Formula & Case & Functional & Remark & Reaction energy from the separated reactants to the adsorbed products, with the surface annealed [eV] \\
\hline
clean Cu(111) & reaction Mo(NtBu)2(NMe2)2 → C12H29MoN4* + H* (by C-H scission; Mo(NtBu)2(NMe2)2 = bis(tert-butylimido)bis(dimethylamido)molybdenum), cell footprint 1.48 nm² & optB88-vdW//r²SCAN+rVV10 & not checked against measurements & -0.75 \\